At the LDA level, WSeTe (space group P$\bar{1}$) (P$\bar{1}$ atomic arrangement) (remark: doubtful: it includes the strain energy of another functional's geometry) shows a ΔE relative to the C2/m configuration of 42.22 meV/atom.
According to GW (G₀W₀@HSE06), CSe$_{2}$ (space group P4$_{2}$/mnm) has a theoretical band-gap energy of 4.33 eV.
At the DD-RSH-CAM level, RaMgSbH (space group P3m1) shows a theoretical E$_{g}$ (direct) of 2.643 eV.
At the PBEsol level, the Mn-Al-Au compound Mn$_{2}$AlAu (space group P4/mmm) shows a DOS near E$_{F}$ (about ±0.2 eV) of 0.718 states/eV per atom, a mean Fermi velocity ⟨v$_{F}$⟩ of 2.784 10⁵ m/s, a DOS spin polarization near E$_{F}$ of -48.20 %, a maximum spin magnetic moment on a single atom of 2.881 μ_B and an orbital magnetic moment μ$_{L}$ of the most magnetic species of 0.026 μ_B.